At the r2SCAN level, a Ga atom (bonded to 4 O; 1.96 Å from the defect) at an O vacancy (charge +2; the missing O was bonded to 2 Ga and 1 Zn; nearest metals Ga at 2.0 Å, Ga at 2.1 Å, Zn at 2.5 Å, Ga at 3.6 Å and Zn at 3.7 Å) in a-GaZnO (Ga:Zn = 5:1) (remark: such values missed their lab check; a learned potential made the glass; the sign means little, as η is near 1) shows a ⁷¹Ga quadrupole coupling constant (C_Q) of -24.4 MHz and a η (EFG) of 0.98. According to HSE06 on r²SCAN geometries, a Ga atom (bonded to 4 O; 2.82 Å from the defect) at interstitial H (charge -1; as H on metal; nearest metals Ga at 1.6 Å, Ga at 2.5 Å, Zn at 2.7 Å, Ga at 2.8 Å and Zn at 3.0 Å) in a-GaZnO (Ga:Zn = 1:1) (remark: such values missed their lab check; a learned potential made the glass; usually not the lowest form at this charge; includes a lasting rearrangement of the glass) has a ⁷¹Ga quadrupole coupling constant (C_Q) of -36.8 MHz. At the LAK on r²SCAN geometries level, a Ga atom (bonded to 5 O; 2.71 Å from the defect) at interstitial H (charge -1; as H on metal; nearest metals Ga at 1.5 Å, Ga at 2.6 Å, Ga at 2.6 Å, Ga at 2.7 Å and Ga at 3.4 Å) in non-crystalline Ga2O3 (remark: such values missed their lab check; a learned potential made the glass; usually not the lowest form at this charge) shows a ⁷¹Ga quadrupole coupling constant (C_Q) of 15.2 MHz. According to r2SCAN, a Ga atom (bonded to 4 O; 3.13 Å from the defect) at interstitial H (charge -1; as H on metal; nearest metals Ga at 1.7 Å, Zn at 1.9 Å, Zn at 2.6 Å, Ga at 3.1 Å and Ga at 3.3 Å) in amorphous In-Ga-Zn oxide (In:Ga:Zn = 1:4:1) (remark: such values missed their lab check; a learned potential made the glass; usually not the lowest form at this charge) has a ⁷¹Ga quadrupole coupling constant (C_Q) of -15.0 MHz and a η (EFG) of 0.83. At the r2SCAN level, a Ga atom (bonded to 5 O; to 4 O without the defect; 3.47 Å from the defect) at interstitial H (charge -1; as a hydroxyl; nearest metals Zn at 2.4 Å, Ga at 2.4 Å, Ga at 2.4 Å, Zn at 2.5 Å and Ga at 2.6 Å) in a-GaZnO (Ga:Zn = 2:1) (remark: such values missed their lab check; a learned potential made the glass; metals trap two of the electrons; includes a lasting rearrangement of the glass) shows a ⁷¹Ga quadrupole coupling constant (C_Q) of 13.4 MHz and a η (EFG) of 0.65. According to r²SCAN with semicore states, a Ga atom (bonded to 5 O at 1.84 to 1.94 Å) in amorphous In-Ga-Zn oxide (In:Ga:Zn = 1:2:1) (defect-free, quenched sample 6) (remark: such values missed their lab check; a learned potential made the glass) has a ⁷¹Ga quadrupole coupling constant (C_Q) of 8.6 MHz. At the HSE06 on r²SCAN geometries level, a Ga atom (bonded to 4 O; 2.65 Å from the defect) at interstitial H (charge -1; as H on metal; nearest metals In at 1.7 Å, Ga at 2.6 Å, In at 2.8 Å, In at 3.0 Å and In at 3.4 Å) in amorphous In-Ga oxide (In:Ga = 2:1) (remark: such values missed their lab check; a learned potential made the glass; usually not the lowest form at this charge; includes a lasting rearrangement of the glass) shows a ⁷¹Ga quadrupole coupling constant (C_Q) of 13.5 MHz. According to HSE06 on r²SCAN geometries, a Ga atom (with a share of the trapped electrons; neighbours O at 1.88, 1.93 and 1.94 Å; nearest metal Zn at 2.40 Å; 1.53 Å from the defect) at an O vacancy with one H 3.6 Å away (charge -1; as H on metal; the missing O was bonded to 2 In and 1 Zn; the metals nearest to the vacant site are Zn at 1.4 Å, Ga at 1.5 Å, In at 2.4 Å, Zn at 2.9 Å and Zn at 3.5 Å) in amorphous InGaZnO4 (cooled at 3 K/ps) (remark: such values missed their lab check; a learned potential made the glass; metals trap two of the electrons, and in HSE06 such forms are almost never as stable as charge +1) has a ⁷¹Ga quadrupole coupling constant (C_Q) of -32.3 MHz and a η (EFG) of 0.44. According to HSE06 on r²SCAN geometries, a Ga atom (bonded to 4 O; 3.38 Å from the defect) at an O vacancy with two H 4.0 and 5.8 Å away (charge +2; as one H on metal and a hydroxyl; the missing O was bonded to 3 Ga; the metals nearest to the vacant site are Ga at 2.1 Å, Ga at 2.2 Å, Ga at 2.6 Å, Ga at 2.8 Å and Ga at 3.0 Å) in a-InGaO (In:Ga = 1:5) (remark: such values missed their lab check; a learned potential made the glass; includes a lasting rearrangement of the glass) has a ⁷¹Ga quadrupole coupling constant (C_Q) of 12.4 MHz. According to r2SCAN, a Ga atom (bonded to 4 O; 3.96 Å from the defect) at interstitial H (charge -1; as H on metal; nearest metals Ga at 1.6 Å, In at 2.3 Å, Zn at 2.7 Å, In at 2.8 Å and In at 3.3 Å) in amorphous oxide with a metal composition of In:Ga:Zn = 3:2:1 (remark: such values missed their lab check; a learned potential made the glass; usually not the lowest form at this charge) has a ⁷¹Ga quadrupole coupling constant (C_Q) of -13.7 MHz and a η (EFG) of 0.43. According to LAK on r²SCAN geometries, a Ga atom (bonded to 4 O at 1.80 to 1.91 Å) in a-InGaO (In:Ga = 3:1) (quenched sample no. 8, free of defects) (remark: such values missed their lab check; a learned potential made the glass) has a ⁷¹Ga quadrupole coupling constant (C_Q) of -25.0 MHz. At the LAK on r²SCAN geometries level, a Ga atom (bonded to 4 O; 3.85 Å from the defect) at an O vacancy (charge 0; the missing O was bonded to 2 In, 1 Ga and 1 Zn; nearest metals In at 1.9 Å, Ga at 2.2 Å, Zn at 2.4 Å, In at 2.8 Å and Ga at 3.5 Å) in amorphous In-Ga-Zn oxide (In:Ga:Zn = 2:3:1) (remark: such values missed their lab check; a learned potential made the glass) shows a ⁷¹Ga quadrupole coupling constant (C_Q) of -15.8 MHz. According to r²SCAN with semicore states, a Ga atom (bonded to 5 O at 1.84 to 2.25 Å) in a-InGaO (In:Ga = 1:2) (quenched sample no. 7, free of defects) (remark: such values missed their lab check; a learned potential made the glass) has a ⁷¹Ga quadrupole coupling constant (C_Q) of 19.1 MHz. At the LAK on r²SCAN geometries level, a Ga atom (bonded to 4 O; 3.72 Å from the defect) at an O vacancy with one H 2.9 Å away (charge -1; as H on metal; the missing O was bonded to 1 Ga and 3 Zn; the metals nearest to the vacant site are Zn at 1.7 Å, Ga at 1.7 Å, Zn at 1.7 Å, Zn at 2.6 Å and Zn at 2.9 Å) in amorphous oxide with a metal composition of In:Ga:Zn = 1:3:6 (remark: such values missed their lab check; a learned potential made the glass; metals trap two of the electrons, and in HSE06 such forms are almost never as stable as charge +1) shows a ⁷¹Ga quadrupole coupling constant (C_Q) of 16.4 MHz. At the r2SCAN level, a Ga atom (bonded to 4 O; to 5 O without the defect; 2.53 Å from the defect) at an O vacancy with one H 4.3 Å away (charge -1; as H on metal; the missing O was bonded to 1 In and 2 Ga; the metals nearest to the vacant site are Ga at 1.6 Å, Ga at 1.7 Å, In at 1.8 Å, Ga at 2.7 Å and Ga at 4.2 Å) in a-InGaO (In:Ga = 1:1) (remark: such values missed their lab check; a learned potential made the glass; metals trap two of the electrons, and in HSE06 such forms are almost never as stable as charge +1) shows a ⁷¹Ga quadrupole coupling constant (C_Q) of -19.7 MHz and a η (EFG) of 0.61.